Computed values

At the r2SCAN level, an O atom (bonded to 2 In and 2 Zn; 3.68 Å from the defect) at an O vacancy holding one H (charge +1; as H on metal; the missing O was bonded to 3 In and 1 Zn; nearest metals Zn at 1.8 Å, In at 2.2 Å, In at 2.3 Å, In at 2.5 Å and Zn at 3.0 Å) in InGaZnO₄ in the amorphous state (remark: not checked against measurements; a learned potential made the glass; without the cell's charged background, about 0.2 eV higher per unit of positive charge; with the core hole its sign may differ) shows an initial-state O 1s binding-energy shift (relative to its element's mean in the defect-free film) of 0.18 eV and an initial-state O 1s binding-energy shift (relative to the same atom without the defect) of 0.25 eV.